Compound  System  Theory  Remark  Result
N-on-O substitutional defect near the amorphous Al2O3/amorphous InGa3Zn2O8 heterointerface  layer: amorphous Al2O3, distance from interface 1: 5.2 Å, bonded atoms: 4 Al  r2SCAN  one site in one model; one charge is only metastable; includes a wider rearrangement of the stack; not converged with the cell's size; the same calculation in HSE06 missed its lab check  ε(+5/+4) − E_VBM, a-InGa3Zn2O8 0.17 eV; ε(+5/+3) − E_VBM, a-InGa3Zn2O8 0.26 eV
V_O–N complex near the a-HfO2/a-InGa3Zn2O8 interface  0.7 Å into the a-InGa3Zn2O8 from interface 1  TASK  one site in one model; a metastable level in HSE06; the glass itself may hold the carrier; includes a wider rearrangement of the stack; an unsure charge correction; the same calculation in HSE06 missed its lab check  ε(+5/+4) − E_VBM, a-InGa3Zn2O8 2.12 eV